DFT results

Calculations on VH4O2ICl [Cm, #8] with DFT (r2SCAN) (remark: not the ground state) yield a maximum site-projected spin moment of 2.570 μ_B.

With DFT (LDA), we obtain for a (0001) slab of PtCu3 [P6_3/mmc, #194] (t_film = 8.4 Å) a DOS near EF (about ±0.2 eV) of 0.383 states/eV per atom.

Calculations on a sheet of Y2GeCl2 [P-3m1] (1 layer) with rVV10 yield a cleaving energy of 0.27 J m⁻².

With MACE-MPA-0 (machine-learned potential), we obtain for Ti2Co3Ir [R-3m] a V/N of 13.3 Å3/atom.

Calculations on Cl substituting for Se (site 2 of 3) in Hf4S3Se3Te2 [Cm] (1 in 6) with HSE06+D3(BJ) yield a DOS near EF (about ±0.4 eV) of 0.218 states/eV per atom.

Calculations on a sheet of HfSnSSe3 [Pm] (1 layer) with rVV10 yield a formation enthalpy of -0.74 eV atom⁻¹.

With RS-DDH, we obtain for Cs3CdCl5 [I4/mcm, #140] a calculated largest Eg near the Fermi energy of 6.739 eV and a calculated E_gap (HOMO-LUMO) of 6.739 eV.

With mBEEF, we obtain for Pd_Mg (q = 0) in MgPd5Ga [P4/mmm, #123] (28-atom cell, chemical potentials of the pure elements) (remark: doubtful: it includes the strain energy of another functional's geometry) a defect formation enthalpy ΔHf of 1.92 eV.